Task: estimate the PBEsol result for the (100) surface of Ag3PSe4 (Pmn21) (11.8 Å film).
Answer: CBM depth below vacuum 4.34 eV

Task: estimate the r²SCAN result for the (100) surface plane of Cs2GeF2Cl4 (I4/mmm, tetragonal) (3.5 Å film).
Answer: CBM depth below vacuum 2.63 eV